Computed values

Task: estimate the PET-OMat-S (machine-learned potential) result for a Pb dopant on a Bi site (PbBi) in Ca2BiSbO6 (No. 146) (1 in 4).
Answer: substitution energy 0.73 eV

Q: What does DFT (PBEsol) give for a Sc dopant on a Ca site (ScCa) (9-fold site) in Ca3Mg2Cu2As4 (No. 164) (1 in 9) (remark: doubtful: the moment doesn't fit the electron count, so bands are partly filled on this k-mesh)?
A: The net spin magnetic moment per cell is 0.625 Bohr magnetons and the largest single-site spin moment (m_max) is 0.230 Bohr magnetons.

Task: estimate the DFT (r2SCAN) result for a (1 0 0)-oriented surface of Cd5STe4 (No. 119) (9.0 Å film).
Answer: conduction band minimum below the vacuum level 3.91 eV

Q: What does DFT (LDA) give for a Li dopant on a Mg site (LiMg) (site 2 of 3) in Mg3Cd3SSe5 (No. 8) (1 in 9)?
A: The theoretical width of the largest electronic gap close to E_F is 1.490 eV and the theoretical occupied-unoccupied gap is 0.000 eV.

Task: estimate the DFT (LDA) result for W3Fe4Ga (No. 47).
Answer: theoretical bandgap energy 0.00 eV

Q: What does hybrid DFT (HSE06) give for a (1 0 0)-oriented surface of CoPd5 (No. 65) (3.8 Å film)?
A: The work function Φ is 4.76 eV.

Q: What does vdW-DF3-opt2 give for a (10-10) film of Mg3RhCu2In3 (about 13 Å thick (on the ordered crystal's own axes), with Hg for the outermost In)?
A: The work function Φ is 4.34 eV.

Task: estimate the BEEF-vdW result for a (10-10) slab of Sc3IrGa2Al3 (about 12 Å thick (on the ordered crystal's own axes), with Si for the outermost Ga).
Answer: mean density of states in a window of roughly ±0.2 eV centred on E_F 0.503 states/eV per atom

Q: What does DFT (PBEsol) give for a (11-20)-oriented surface of Mg2SeTe (No. 160) (10.9 Å film)?
A: The E_vac − E_VBM is 5.78 eV.

Task: estimate the DFT (r2SCAN) result for a (1 0 0)-oriented surface of CdSn4Se5 (No. 139) (8.4 Å film).
Answer: surface energy σ 0.14 J m⁻²

Q: What does PBEsol+SOC give for a neutral Al vacancy (site 1 of 2) in InGaAl2N4 (P-42c) (32-atom cell)?
A: The net spin magnetic moment per cell is 2.999 Bohr magnetons, the largest single-site spin moment (m_max) is 0.450 Bohr magnetons and the largest orbital moment magnitude on any atom is 0.000 Bohr magnetons.

Task: estimate the hybrid DFT (HSE06) result for Hf substituting for Ca (16-fold site) in Ca2Pt5P2 (P4/mmm) (1 in 8).
Answer: mean density of states in a window of roughly ±0.4 eV centred on E_F 0.207 states/eV per atom